Li4SrSe2I2 (space group P4/mmm), +1.5% shear strain between [001] and [100]
functional: GW (G0W0 from PBE)
theoretical electronic band gap: 3.9 eV